First-principles data

MnP-type zirconium monotelluride, (010) slab, 3.7 Å thick / DFT-LDA / density of states within about 0.2 eV of the Fermi energy 1.101 states/eV per atom
rhombohedral BAlAsSb (space group No. 160), (11-20) slab, 7.7 Å thick / RPBE (remark: doubtful: it includes the strain energy of another functional's geometry) / specific surface energy 0.59 J m-2
Zn3CdTe3Se (space group R3m) / PET-OMAD-S (machine-learned potential) / transverse sound velocity v_t of the polycrystalline aggregate 1.907 km/s / elastic-constant Debye temperature T_D 209.3 K
orthorhombic Y2ScInAlN5 (space group No. 44) / DFT-LDA / harmonic average of the effective mass of holes over crystal directions 0.422 m_0
TiNbN2 (space group P4/mmm) / DFT-LDA / cell volume per atom 9.8 A^3/atom
rhombohedral ScCdInO4 (space group No. 160), (11-20) slab, 5.1 Å thick / PBE0 / theoretical VBM–CBM gap 3.60 eV
ScCoSn (space group Fmmm) / SevenNet-0 (machine-learned potential) (remark: doubtful: it relaxed to a cell whose proportions differ from the given one's by over 8%; without LO-TO splitting) / highest optical phonon frequency at Γ 241 cm^-1
cubic Al3InSb4 (space group No. 215), point defect V(In)^×, 32-atom host supercell / revPBE+D3 (remark: doubtful) / net spin magnetic moment per cell 0.395 μ_B / largest on-site spin moment 0.023 μ_B
Mg2AlInP2O10 (space group P21) / DFT (r2SCAN) (remark: doubtful: the cell and its end members may not have kept one structure) / alloy formation enthalpy from the P21/c parent compounds MgAlPO5 and MgInPO5 19.16 meV per atom
orthorhombic In4GaSb3P2 (space group No. 44) / DFT (PBE) (remark: doubtful: it includes the strain energy of another functional's geometry) / alloy formation enthalpy from the Imm2 parent compounds In4GaP5 and In4GaSb5 28.13 meV per atom
orthorhombic InAlN2 (space group No. 33), (010) slab, 10.0 Å thick / DFT (PBEsol) / theoretical VBM–CBM gap 1.28 eV [experimental value: Al0.5In0.5N (alloy, wurtzite, P63mc): optical gap 2.56 eV (film, sputtered on sapphire, degenerate n-type 10^20-10^21 cm-3, Burstein-Moss shifted)]
rhombohedral NaInS2 (space group No. 166), point defect Se(S), site fraction 1/14 / HSE06@PBE / theoretical largest energy gap near the Fermi level 2.659 eV / theoretical energy of the lowest unoccupied state relative to the highest occupied state 2.659 eV [experimental value: undoped NaInS2 (R-3m): band gap 2.3 eV]